DFT results

Task: estimate the RPBE//r²SCAN+rVV10 result for the reaction HF(g) → HF(surface, split or whole) on OH-bearing a-InGaZnO4 + 0.9 HF(ads)/nm² in a rearranged geometry (simulation cell with a 1.16 nm² cross-section parallel to the surface) (remark: not checked against measurements; one patch of a glass that a learned potential made).
Answer: coverage-averaged reaction energy, 0 → this coverage -0.77 eV

Task: estimate the HSE06 on r²SCAN geometries result for an In atom (bonded to 5 O; 3.26 Å from the defect) at interstitial H (charge -1; as H on metal; nearest metals Ga at 1.6 Å, Zn at 2.4 Å, In at 2.7 Å, In at 3.3 Å and In at 3.3 Å) in amorphous In-Ga-Zn oxide (In:Ga:Zn = 2:1:1) (remark: such values missed their lab check, which had only other elements; a learned potential made the glass; usually not the lowest form at this charge).
Answer: ¹¹⁵In quadrupole coupling C_Q (eQV_zz/h) 216 MHz

Task: estimate the DFT (PBEsol) result for P_i in sinoite (Si2N2O) (ground-state configuration along the migration path) (remark: not checked against measurements).
Answer: lowest principal value of the force dipole tensor at defect charge q = -1, Fermi level at the top of the valence band (positive when it dilates the crystal) 3.0 eV, middle eigenvalue of the elastic dipole tensor, charge state -1, EF at the valence band maximum (positive for lattice expansion) 6.8 eV and maximum eigenvalue of the elastic dipole tensor Pij for q = -1 and EF = E_VBM (positive = expansive) 18.3 eV

Q: What does HISS give for a regular C-C bond near the interface of SiO2 with the (0001) and (000-1) faces of 4H-SiC (model 4) (1.1 Å into the 4H-SiC from interface 1, the Si face, (0001), of 4H-SiC against SiO2, at a site bonded to 1 C + 3 Si) (remark: one site in one model; one charge is only metastable; the same calculation in HSE06 missed its lab check)?
A: The 0/-1 CTL referenced to the 4H-SiC VBM is 4.68 eV, the 0/-2 CTL referenced to the 4H-SiC VBM is 4.43 eV and the -1/-2 CTL referenced to the 4H-SiC VBM is 4.19 eV.